When monoclinic RuNi3Si4 in No. 6 is calculated with DFT-LDA, the DOS within ~0.2 eV of EF is 0.224 states/eV per atom. When PtGeSeTe in P4/mmm is calculated with GGA-PBEsol (remark: doubtful), the DOS within ~0.2 eV of EF is 0.381 states/eV per atom.